First-principles data

GGA-PBEsol predicts that the Al_Ga defect in Sc-Cu-Ga compound ScCu9Ga2 (R-3m, rhombohedral) (1/8 substitution) has a density of states within about 0.4 eV of the Fermi level of 0.476 states/eV per atom.

vdW-DF predicts that the Cl_O defect in NiC4N2H8O4 (C2/m, monoclinic) (1/8 substitution) has a calculated gap between filled and empty levels of 0.212 eV.

mTASK predicts that Rh3Cu3S8 (rhodium copper sulfide) (R-3m, rhombohedral) has a density of states within about 0.4 eV of the Fermi level of 0.599 states/eV per atom.

r²SCAN gives the (11-20) surface of BaLaNi2As2 (P-3m1) (8.2 Å film) a work function of 3.24 eV.

r2SCAN+D3(BJ)-ATM predicts that the Rh-Pd-Zn compound Rh2PdZn9 (P4/mmm, tetragonal) has a density of states within about 0.4 eV of the Fermi level of 0.369 states/eV per atom.

GGA-PBEsol predicts that Nb4N5 (I4/m) has a density of states within about 0.4 eV of the Fermi level of 0.237 states/eV per atom.

EAM (force field) gives a (110)-oriented surface of Zr-Al compound Zr2Al3 (P4/m, tetragonal) (film 18.7 angstroms in thickness) a surface energy of 1.34 J/m².

M06-SX gives Ca6SeTe2S3 (C2, monoclinic) (remark: doubtful: it includes the strain energy of another functional's geometry) an energy of mixing from Ca6SeTe5 and Ca6SeS5 in the C2/m structure of 47.58 meV/atom.